Calculated properties

the second intermediate in the aqueous cleavage of the Ti-O bond of Ti(OH)F2-OTi(OH)3 (a cluster model of TiO2) by HF with H3O⁺, 3 further explicit waters, etchant at 1 mol/L, its parts already together, a path on which the metal first binds the new group; at this point: with the bond whole and a new group other than water on the metal by ωB97M-V/SMD//B3LYP-D4 => Ti–O(leaving group) Wiberg bond index 0.44, q_IAO(central Ti) 1.62 e, partial charge on the leaving oxygen from intrinsic atomic orbital analysis -0.78 e
second TS in the aqueous Ti-O bond-breaking reaction between H₃PO₄ and the Ti(OH)F₂-OTi(OH)₃ cluster model of TiO₂, 3 further explicit waters, etchant at 1 mol/L, a path on which the metal first binds the new group; at this point: Ti-O forms by ωB97M-V/SMD//B3LYP-D4 => Ti–O(leaving group) Wiberg bond index 1.04, q_IAO(central Ti) 1.58 e, partial charge on the leaving oxygen from intrinsic atomic orbital analysis -0.67 e, Wiberg bond index (WBI) for the incipient Ti–O bond 0.07